DFT results

C37Si35 in P3m1
functional: HSE06
E_form: -0.22 eV/atom

Ca3C16IBr in R3m
functional: r²SCAN+rVV10
magnetic moment: 0.00 Bohr magnetons per atom

Bi4Ni6O19 (bismuth nickel oxide) in I23
functional: a learned potential, on a structure that the potential relaxed and DFT didn't
MLIP-relaxed volume (no DFT relaxation): 10.54 Å^3/atom
formation energy from a machine-learning potential on its own relaxed structure without DFT relaxation: -0.885 eV/atom
ΔE_MLIP vs. competing phases (MLIP-relaxed, not DFT-relaxed): 67 meV/atom

MgO in P63/mmc, (10-10) surface
functional: r2SCAN
γ_surf: 1.64 J/m²
measured: MgO (Fm-3m): mean surface energy 1 J/m² (298 K)